First-principles data

Hf₃S₄Te₂ (space group P3̄m1); DFT-LDA; E_f -1.40 eV/atom
Al₃InTe₄ (space group P6₃mc); DFT-LDA (remark: doubtful: it includes the strain energy of another functional's geometry); E_f -0.30 eV/atom
SSeSr₆Te₄ (space group C2/m); r2SCAN+SOC; E_f -2.14 eV/atom
stannite-type Cu₂GeHgS₄; r2SCAN meta-GGA; E_f -0.40 eV/atom
BN (space group P6̄m2); DFT-LDA; E_f -1.51 eV/atom [experiment: BN (phase not stated): formation enthalpy = -1.32 eV/atom (powder, 298 K, combustion calorimetry)]
Ga3AlP2N2 (space group Cmm2); r2SCAN meta-GGA; E_f -0.49 eV/atom
AlCdZr₂ (space group P4/mmm); r2SCAN meta-GGA; E_f -0.35 eV/atom
Ca₄Cl₅Sb (space group Immm); GGA-PBEsol; E_f -2.07 eV/atom